Computed values

Q: What does HSE06 give for ilmenite-type ZnTiO3 (space group R-3, No. 148)?
A: The average electron effective mass is 2.75 m₀.